DFT results

GeHgS2 [P-3m1]
functional: HSE06
calculated band gap: 0.00 eV

TaNbPt2 [C2/m, #12], (001) plane strained biaxially by +1.6%
functional: BEEF-vdW
density of states within about 0.2 eV of the Fermi level: 0.907 states/eV per atom
energy relative to the unstrained cell: 10.64 meV/atom
mean in-plane stress, positive in tension: 6.278 GPa

Mg4GeS5 [I4, #79]
functional: PBEsol
bulk modulus: 76 GPa

V6WSi [Pm-3]
functional: PBEsol
remark: without LO-TO splitting
highest zone-center phonon: 325 cm⁻¹

FeRhCo4 [Amm2, #38]
functional: MACE-MPA-0 (machine-learned potential)
remark: without LO-TO splitting
highest zone-center phonon: 228 cm⁻¹

HgZnSn2Sb4 [I-4, #82]
functional: mBEEF
calculated band gap: 0.00 eV

RbLaPbF6 [P3, #143]
functional: SevenNet-0 (machine-learned potential)
lowest optical phonon at the zone centre (negative if imaginary): 35.13 cm⁻¹

LaSc2In3 [P4/mmm, #123]
functional: vdW-DF3-opt1
lowest optical phonon at the zone centre (negative if imaginary): 71.27 cm⁻¹